First-principles data

amorphous Sb19Ge7Te44S30
functional: r2SCAN with HSE06's shift
remark: a learned potential made the glass
RI at 1550 nm: 3.982